Computed values

We ran PET-MAD-S 1.6 (machine-learned potential) on HfZr3C2N2 (Cm) (+1.5% biaxial strain in the (100) plane) and found that its strain energy is 7.804 meV atom⁻¹ and its direction-averaged in-plane stress σip (positive for tension) is 6.601 GPa.
When MgZnSi2As4 (I-4, No. 82) (uniaxial strain ∥ [110]: -2.4%) is calculated with MACE-MPA-0 (machine-learned potential), the strain energy is 3.056 meV atom⁻¹ and the uniaxial stress σ (positive in tension) is -1.768 GPa.
When Ba2TiSnO6 (P4/mmm, No. 123) (uniaxial strain ∥ [001]: +2.4%) is calculated with GGA-PBE, the strain energy is 4.644 meV atom⁻¹ and the uniaxial stress σ (positive in tension) is 4.572 GPa.
When AgAlSb4O12 (P2/m, No. 10) (strained +6.75% in shear between [100] and [010]) is calculated with PET-OMat-S (machine-learned potential), the strain energy is 6.118 meV atom⁻¹ and the shear stress component is 2.253 GPa.
We ran r2SCAN meta-GGA on AlBNAs (R3m) (-2.25% biaxial strain in the (0001) plane) and found that its strain energy is 17.49 meV atom⁻¹ and its direction-averaged in-plane stress σip (positive for tension) is -10.44 GPa.
When Co6Pd (P-3m1, No. 164) ((0001) in-plane biaxial strain of -1.5%) is calculated with PET-OMat-S (machine-learned potential), the strain energy is 6.359 meV atom⁻¹ and the direction-averaged in-plane stress σip (positive for tension) is -5.960 GPa.
We ran GGA-PBEsol on wurtzite AlAs ((10-10) in-plane biaxial strain of -3%) and found that its strain energy is 19.18 meV atom⁻¹ and its direction-averaged in-plane stress σip (positive for tension) is -4.524 GPa.
When BiCoO3 (R3c) (-2% biaxial strain in the (0001) plane) is calculated with DFT-LDA, the strain energy is 9.790 meV atom⁻¹ and the direction-averaged in-plane stress σip (positive for tension) is -7.258 GPa.